Crystal  Symmetry  System  Functional  Remark  E_form [eV atom⁻¹]
Cd₂ZnRu₆La₆  No. 71  -  BEEF-vdW  doubtful: it includes the strain energy of another functional's geometry  -0.24
Nb3S4  P-3m1  sheet, 1 layer  r²SCAN+D3(BJ)  -  -1.29